| Compound | Symmetry | Theory | Remark | Result |
|---|---|---|---|---|
| Lu<sub>2</sub>Ti<sub>2</sub>O<sub>7</sub>(110)/SrV<sub>2</sub>O<sub>6</sub>(001) interface | - | r2SCAN+rVV10 with HSE06 band edges | - | valence offset (film less substrate) 1.27 eV; conduction offset (film less substrate) 1.33 eV |
| LiAlGe(110) on WSe<sub>2</sub>(0001) | - | r2SCAN+rVV10 | - | work of separation 0.319 J/m²; shortest distance across 2.82 Å; interface dipole -0.150 eV |
| Fe(110) on CoB(001), fit 4 | - | r2SCAN+rVV10 | - | work of separation 4.92 J/m²; shortest distance across 2.05 Å; contact potential -0.146 eV |
| Fm-3m Cu(100) on Pm-3m SrTiO3(100) | - | r2SCAN+rVV10 with HSE06 band edges | this method failed a lab check: a barrier's change between two metals on one substrate | electron barrier 0.182 eV; hole barrier 3.15 eV |
| Pbcn V2C(110) on Pm-3m ErMg(100) | - | r2SCAN+rVV10 | - | work of separation 3.55 J/m²; shortest distance across 2.38 Å; contact potential 0.154 eV |
| Ccce AuSn4(010) on Fm-3m PtIn2(110) | - | r2SCAN+rVV10 | - | work of separation 1.25 J/m²; shortest distance across 2.76 Å; contact potential -0.156 eV |
| Zr3Ga5 | Cmcm | r2SCAN meta-GGA | - | density 7.28 g/cm³; energy above competing phases -4 meV/atom; cohesive energy 4.58 eV/atom; states at Fermi level 0.34 per eV per atom |
| Fm-3m HfO2(110) on Ia-3 Mg3P2(110) | - | r2SCAN+rVV10 with HSE06 band edges | - | valence offset (film less substrate) -2.71 eV; conduction offset (film less substrate) 0.488 eV |
| HfS<sub>2</sub>(0001) on Cu<sub>2</sub>O(111) | - | r2SCAN+rVV10 | - | work of separation 0.661 J/m²; shortest distance across 2.25 Å; interface dipole 0.590 eV |
| CoAsS(010)/SrTiO<sub>3</sub>(100) interface | - | r2SCAN+rVV10 with HSE06 band edges | - | valence offset (film less substrate) 0.532 eV; conduction offset (film less substrate) -1.02 eV |
| As<sub>2</sub>Te<sub>3</sub>(001) on In<sub>4</sub>Sn<sub>3</sub>O<sub>12</sub>(001) | - | r2SCAN+rVV10 | - | work of separation 0.648 J/m²; shortest distance across 1.79 Å; interface dipole -0.419 eV |
| F-43m AlP(110) on I41/amd HfSiO4(101) | - | r2SCAN+rVV10 with HSE06 band edges | - | valence offset (film less substrate) 3.06 eV; conduction offset (film less substrate) -1.96 eV |